{"formula": "monoclinic K₂Zn₂ZrS₅", "sg": "C2/m", "case": "start: r²SCAN", "xc": "GW (G₀W₀@r2SCAN)", "calculated VBM–CBM gap [eV]": 2.1}
{"formula": "cubic NaPd₃", "sg": "Pm3̄m", "xc": "r2SCAN", "calculated density [g cm⁻³]": 9.09, "energy relative to competing phases [meV per atom]": 117, "atomization energy per atom [eV/atom]": 3.36, "density of states at the Fermi energy [per eV per atom]": 0.97}
{"formula": "tetragonal Ge₂SiO₆", "sg": "P4₂/mnm", "xc": "HSE06", "calculated E_g^dir [eV]": 4.73, "calculated fundamental gap including spin–orbit effects [eV]": 4.73}
{"formula": "tetragonal Pb₂MoO₄(SO₄)", "sg": "I4̄", "xc": "G0W0 with spin-orbit coupling", "calculated VBM–CBM gap [eV]": 4.8}
{"formula": "CoSb2", "sg": "P21/c", "xc": "r2SCAN", "remark": "the magnetic order is undecided", "magnetization M [μ_B/atom]": 0.0}
{"formula": "monoclinic In₈As₆Te₃", "sg": "Cm", "xc": "the study of doping limits (r2SCAN+rVV10, against HSE06's band edges)", "p-type dopability limit above the valence band edge [eV]": 0.65, "n-type doping limit below the CBM [eV]": -0.46}
{"formula": "triclinic CuO", "sg": "P1̄", "xc": "r2SCAN+U+rVV10", "magnetization M [μ_B/atom]": 0.1}
{"formula": "tetragonal GaGeAsO₆(100) surface", "sg": "P4₂nm", "xc": "HSE06, as a correction to r2SCAN", "HSE06-calculated ionization energy (IE) [eV]": 9.51, "E_vac − E_C (HSE06) [eV]": 6.31}
{"formula": "triclinic AlTi₃O₈", "sg": "P1̄", "xc": "r2SCAN+U", "B_0 [GPa]": 178}
{"formula": "tetragonal Pt₅SnSb", "sg": "P4/mmm", "xc": "r2SCAN", "volume [Å³/atom]": 18}
{"formula": "triclinic Sm₂MnScO₆", "sg": "P1̄", "xc": "r2SCAN+U", "remark": "4f moments left out", "lowest energy among non-FM spin configurations, referenced to FM [meV per magnetic atom]": -2}
{"formula": "trigonal TeSe₂", "sg": "P3̄m1", "xc": "r2SCAN+rVV10", "volume [Å³/atom]": 27}
{"formula": "monoclinic La₂RuVO₆", "sg": "P2₁/c", "xc": "r2SCAN", "ΔH_f [eV/atom]": -2.9}
{"formula": "orthorhombic LiNiBi", "sg": "Pnma", "xc": "r2SCAN+rVV10", "ΔH_f [eV/atom]": -0.2}
{"formula": "hexagonal ThSi₂", "sg": "P6/mmm", "xc": "r2SCAN+rVV10", "G [GPa]": 53, "elastic modulus [GPa]": 139}
{"formula": "tetragonal BaIrSi₃", "sg": "I4mm", "case": "compare: mixture", "xc": "PBEsol", "PBEsol equilibrium volume [Å³/atom]": 18.89, "PBEsol formation enthalpy ΔH_f at 0 K [eV/atom]": -0.616}